Calculated properties

With r2SCAN, we obtain for a (101̄0)-oriented hexagonal YbLa₄Si₃O₁₃ surface (No. 173) a surface energy of 1.5 J/m2.
With r2SCAN, we obtain for rhombohedral Zr₄ScC₄O (No. 160) a bulk modulus of 206 GPa.
With r2SCAN+rVV10, we obtain for cubic CuRbTeS₃ (No. 198) an energy of formation of -0.5 eV/atom.
Calculations on Zr5In3B (P63/mcm) with PBEsol yield a shear modulus of 64 GPa and a Young's modulus of 160 GPa.
With r2SCAN, we obtain for Hf2Ta6MoSn3 (Cccm) a net moment of 0.0 μB/atom.
With perturbation theory (r2SCAN), we obtain for Cs2ZnO2 (Ibam) (temperature: 900, bands: hse06, carriers: electrons, doping: 19) an electronic permittivity, as AMSET was given it of 3.5.
With r2SCAN, we obtain for zircon-type ScPO4 (I41/amd) an energy of formation of -3.2 eV/atom.
With phonons at Γ and the response to a field (r2SCAN+rVV10), we obtain for trigonal PbGe₂Te₃ (No. 156) (temperature: 900, bands: hse06, carriers: electrons, doping: 19) a static permittivity, as AMSET was given it of 174.5 and a polar phonon's effective energy of 17 meV.
Calculations on RaGeAs2 (P21/c) with Boltzmann equation in r2SCAN+rVV10 yield a share of the lattice thermal conductivity that is tunnelling between modes at 300 K by the Boltzmann equation in r2SCAN of 5.98 %, a ratio of the best direction's lattice thermal conductivity to the worst's at 300 K by the Boltzmann equation in r2SCAN of 1.53, a lattice thermal conductivity in its worst direction at 300 K by the Boltzmann equation in r2SCAN of 1.14 W/(m K), a mean width of the phonons, as a share of their frequency, at 300 K by the Boltzmann equation in r2SCAN of 1.78 % and a mean lattice thermal conductivity in r2SCAN with dispersion forces at 300 K of 1.51 W/(m K).
Calculations on a (131)-oriented monoclinic Nb₆C₅N surface (No. 12) with r2SCAN yield a work function of 3.5 eV.
With r2SCAN, we obtain for orthorhombic MgLa₂O₄ (No. 55) an electronic permittivity of 4.32, a lowest optical vibration at Γ of -70 cm⁻¹ and a highest vibration at Γ, with the longitudinal shift of 620 cm⁻¹.
Calculations on triclinic TiHf₇O₁₆ (No. 2) with r2SCAN yield a free path beyond which half of the heat is carried at 300 K by the Boltzmann equation in r2SCAN of 42.7 nm, a share of the heat-carrying phonons' scattering that is by four-phonon collisions at 300 K by the Boltzmann equation in r2SCAN of 5.0 % and a lattice thermal conductivity in its best direction at 300 K by the Boltzmann equation in r2SCAN of 6.30 W/(m K).
Calculations on trigonal SnSrTeO₆ (No. 149) with HSE06 yield a computed least direct gap of 4.82 eV, a density of 5.44 g/cm³ and an energy above competing phases of -35 meV/atom.
Calculations on a (001)-oriented monoclinic Cd₂SbAs surface (No. 14) with r2SCAN+rVV10 yield an ionization energy of 4.7 eV.
With r2SCAN, we obtain for cubic Pd₆PbNaO₈ (No. 200) a largest atomic moment of 0.04 μB, a magnetisation of 0.04 T and a size of the spin polarisation at Fermi level of 48 %.
Calculations on a (211)-oriented tetragonal Ta₂Eu₃O₈ surface (No. 88) with r2SCAN yield a surface energy of 0.7 J/m2.
Calculations on cubic Al₃Be (No. 221) (spin-orbit: if heavy) with anisotropic Eliashberg theory in r2SCAN yield a superconducting temperature by anisotropic Eliashberg theory in r2SCAN, with any correction for spin-orbit coupling of 5.2 K.
Calculations on La2Y5Ac4ScO18 (P21/c) with r2SCAN yield a static permittivity of 36.
With r2SCAN, we obtain for tetragonal BaTiO3 (P4mm) an energy of formation of -3.4 eV/atom. Experiment gives it a formation enthalpy of -1641 kJ/mol (tetragonal).
Calculations on monoclinic BiTlO₂ (No. 13) with rev-vdW-DF2 yield a volume of 21 Å³/atom.
With r2SCAN, we obtain for orthorhombic Be₃₈Pt₉HfLu₂Li₄ (No. 44) a density of 8.14 g/cm³, an energy above competing phases of 17 meV/atom and a cohesive energy of 4.50 eV/atom.
Calculations on Ta2Fe4ZnSi (P4/mmm) with r2SCAN+rVV10 yield a bulk modulus of 260 GPa.
With r2SCAN, we obtain for cubic AlBe₄Pt (No. 216) a density of 7.24 g/cm³, an energy above competing phases of 14 meV/atom, a cohesive energy of 4.55 eV/atom and a states at Fermi level of 0.17 per eV per atom.
Calculations on orthorhombic SnZn₂SeSCl₄ (No. 54) with an independent-particle absorption spectrum (r2SCAN+rVV10, shifted to HSE06's gap) yield a computed height of the onset of absorption above the band gap of 0.30 eV, a birefringence at 589 nm of 0.001 and a refractive index at 589 nm of 2.13.